When a-W₄₈Si₁₂C₄₀ (simulated melt quench, clamped nuclei) is calculated with r2SCAN + Kubo-Greenwood on PBEsol geometries (remark: this method missed its lab check on glasses; some light atoms bonded to each other; a learned potential made the glass), the residual resistivity ρ0 is 183 μΩ cm.

We ran rev-vdW-DF2 on the band of the skeletal bend at C bonded to two C, Mo and N (mixed with the Mo-C stretch of C bonded to two C, Mo and N; the highest in wavenumber of 3 such; one mode per cell) at the reacting site after the step aniline → NHPh* + H* (aniline dissociates at a bond to H) on pristine Mo(110) (cell area 1.1 nm²) (remark: such values missed their lab check in r2SCAN+rVV10; the product may have lower forms) and found that its ν̃_harm is 606 cm⁻¹.